Simulation summary

When the etch step (*CH2)Si(CH3)3 + HF(g) + NH3(g) → *CH3 + NH3(g) + SiF(CH3)3(g) (HF breaking the last Si-C back bond, with NH3 as the proton's relay) on single-silanol-terminated (101) surface of α-cristobalite SiO2 with a hydroxyl density of 4.9 nm⁻² (in-plane cell area of 1.63 nm²) is calculated with rev-vdW-DF2//r²SCAN+rVV10 (remark: r2SCAN+rVV10 missed its lab check on barriers; a barrierless path may exist; the saddle covers only part of the step), the activation energy from the adsorbed state is 1.95 eV, the ETS (relative to separated reactants) is 0.36 eV and the ΔE‡_rev (adsorbed products → TS) is 2.50 eV.